Ba5P4 (Cmce) | HSE | theoretical minimum direct band gap: 1.79 eV
juangodoyite Na2Cu(CO3)2 (P21/c) | HSE | theoretical minimum direct band gap: 4.33 eV
BaSrYWO6 (P-1) | HSE | theoretical minimum direct band gap: 0.94 eV
B1 NaCl | HSE | theoretical minimum direct band gap: 6.65 eV [observed: band gap = 8.72 eV (from Wannier series limit, n=1 and 2 lines, optical exciton series)]
Ga2Al4O9 (P-3c1) | HSE | theoretical minimum direct band gap: 6.68 eV | theoretical Eg^SOC: 6.62 eV
RbScO2 (P63/mmc) | HSE | theoretical minimum direct band gap: 5.56 eV
MgMnTe2 (P-4m2) | HSE | theoretical minimum direct band gap: 3.25 eV | theoretical Eg^SOC: 3.07 eV
YBi(BO3)2 (R-3) | HSE | theoretical minimum direct band gap: 5.27 eV
As2Te2Se (R-3m) | HSE | theoretical minimum direct band gap: 1.10 eV
SrCa4O5 (C2/m) | r2SCANh | theoretical minimum direct band gap: 5.24 eV | ρ: 3.78 g/cm3 | decomposition energy ΔEd (compound minus competing phases): 20 meV per atom
hexagonal antiperovskite Ba3SbN (P63/mmc) | HSE | theoretical minimum direct band gap: 1.43 eV
orthorhombic Sb2Se3 (Pnma) | HSE | theoretical minimum direct band gap: 1.44 eV [observed: smallest direct gap = 1.22 eV]